| Formula | Space group | Case | measured | Method | Remark | Ionization energy [eV] |
|---|---|---|---|---|---|---|
| lead tin sulfide Pb₂SnS₃ | Pmmn | (010) surface, 6.2 Å thick | - | LDA | - | 4.42 |
| Ge₃O₄ | - | thin film exposing the (010) face, thickness ≈ 12 Å, S substituted for the outermost O | - | HISS | - | 5.80 |
| Ba₂AlSiP(010) slab | P2₁/m | 17.3 Å thick | - | r2SCAN+D3(BJ) | - | 2.95 |
| TeSe2 | C2/m | sheet, 1 layer | - | MVS | - | 5.74 |
| Cd2SnO4 | C2/m | (100) surface, 10.0 Å film | - | mBEEF | - | 6.18 |
| Bi2Se3 | P21/m | (100) surface, 14.4 Å film | - | mBEEF | - | 5.97 |
| WMoSSe3 | - | neutral Se vacancy (site 2 of 3) in a sheet, 36-atom cell | - | HSE06 | doubtful | 5.91 |
| Pb4SSeTe2 | Cm | (010) surface, 11.0 Å film | - | r2SCAN | - | 4.74 |
| SiGeO4 | Cmmm | (010) surface, 12.3 Å film | - | PBEsol+D3 | - | 7.81 |
| RhPCl₂ | P3m1 | atomically thin sheet, 3 monolayers | - | r2SCAN+D3(BJ) | doubtful | 7.40 |
| Na₂BaSiSe₄(100) slab | I4̄2m | 11.1 Å thick | - | PBEsol | - | 5.67 |
| Ba₂GeNAs(010) slab | P2₁/m | 8.4 Å thick | - | HSE06 | - | 3.07 |
| cadmium mercury selenide Cd₄HgSe₅ | I4̄m2 | (100) surface, 6.5 Å thick | - | HSE06 | - | 6.02 |
| β-silver gallium oxide(010) slab | - | 3.5 Å thick | - | HSE06 | - | 6.97 |
| Ag₂AlBSe₄(100) slab | I4̄ | 8.6 Å thick | - | PBEsol | - | 5.46 |
| Hf4VS8Se2 | Cm | sheet, 1 layer | - | HSE06+D3(BJ) | doubtful: the reference from which the result counts may be unsound | 6.52 |
| SbSeCl | P21/m | sheet, 3 layers | - | HSE12s | - | 6.49 |
| hafnium zirconium sulfide HfZrS₄ | C2/m | atomically thin sheet, 2 monolayers | - | optPBE-vdW | - | 6.60 |
| In₅P₄Sb | - | thin film exposing the (010) face, film thickness ~11 Å, {110}-oriented with respect to the parent cubic axes | - | PBEsol | - | 4.66 |
| Al4P3As | P3m1 | (11-20) surface, 3.9 Å film | - | PBEsol | - | 5.93 |
| cesium sodium mercury telluride CsNaHgTe₂ | I4̄m2 | (100) surface, 11.9 Å thick | - | PBEsol | - | 4.16 |
| In₅GaAs₂Sb₄(100) slab | C2 | 13.4 Å thick | - | r2SCAN+D3(BJ)-ATM | - | 4.73 |
| cadmium sulfide(110) slab | P4₂/mnm | 12.5 Å thick | CdS (phase not stated): ionisation energy 6.7 eV (single crystal, (110) face, 1x1 surface) | N12-SX | - | 4.92 |
| gallium diiodide(100) slab | C2 | 16.5 Å thick | - | PBEsol | - | 6.29 |